Calculated properties

- ScNbGe [P4/nmm], (001) slab: RPBE adsorption energy of O by RPBE -1.65 eV